Q: What does PET-MAD-S 1.6 (machine-learned potential) give for Mg2Zn4SSe5 (Cm) (remark: without LO-TO splitting)?
A: The highest zone-center phonon frequency is 349 cm⁻¹.